First-principles data

Compound	Case	Method	Remark	Result
a Ge vacancy near the interface of SiO2 on Si0.5Ge0.5(001) strained to Si	2.1 Å into the Si0.5Ge0.5 from interface 1, at a site bonded to 2 Ge + 2 Si	TASK	one site in one model; one charge is only metastable; the defect moves or rebonds away from this site; includes a wider rearrangement of the stack; the carrier is trapped on other atoms nearby; its rebonding leaves an atom further out short of a bond; the same calculation in HSE06 missed its lab check	ε(0/-1) − E_VBM, Si0.5Ge0.5 -0.15 eV
Si vacancy near the pseudomorphic Si0.5Ge0.5/Si(001) interface	7.5 Å into the Si from interface 1, at a site bonded to 4 Si	DFT-r2SCAN	one site in one model; the same calculation in HSE06 missed its lab check	ε(0/-1) − E_VBM, Si0.5Ge0.5 0.05 eV; ε(-1/-2) − E_VBM, Si0.5Ge0.5 0.17 eV